Simulation summary

The reaction O-H* + Hf(NMe2)4 → O-Hf(NMe2)3* + HNMe2 (Hf(NMe2)4 = tetrakis(dimethylamido)hafnium) at a full inhibitor layer of methanesulfonic acid (bound by MeSO3H + OH* → CH3SO3* + H2O; 3.4 per nm²), less one molecule per cell, on amorphous SiO$_2$ with 4.1 OH/nm² (1.45 nm² supercell) was studied in r2SCAN+rVV10 (remark: not checked against measurements; an unconfirmed saddle; one patch of a glass that a learned potential made; the slab has a lower form), where its TS energy relative to separated reactants equals -0.83 eV and its barrier height measured from the adsorbed state equals 0.01 eV.